Calculated properties

Compound  Space group  Case  Method  Result
SnO(SO4)  Pnna  (100) surface  r²SCAN  ionisation energy 8.1 eV
hexagonal Ge1 Hf1 N2 Y2  P63/mmc  -  r²SCAN  G-modulus 92 GPa; Young's modulus of elasticity 229 GPa
triclinic B6 F24 Mg2 Tc1  P-1  -  HSE  theoretical band gap 4.6 eV
Sr3ZrSi2O9  P-3m1  -  HSE  theoretical E_g^dir 5.67 eV